Computed values

Crystal	System	Functional	Remark	Result
Ge(110):H, one H on each top Ge atom, after substituting Cl for 4.4 H per nm²	reaction H(surface) + HCl(g) → Cl(surface) + H2(g), surface unit cell of 1.36 nm²	rev-vdW-DF2//r2SCAN+rVV10	r2SCAN+rVV10 missed its lab check on metals	mean energy change of the reaction on going from zero to this coverage -0.71 eV; mean ΔE_rxn from 2.2 nm⁻² up to this coverage -0.67 eV
Si(110) bearing one H per top Si atom, following adsorption of 2.4 HF per nm²	reaction HF(g) → HF(surface, split or whole), surface unit cell of 1.25 nm²	rev-vdW-DF2//r2SCAN+rVV10	r2SCAN+rVV10 missed its lab check on metals; a rebuilt layer, which a real surface needn't reach	mean ΔE_rxn from 1.6 nm⁻² up to this coverage -0.83 eV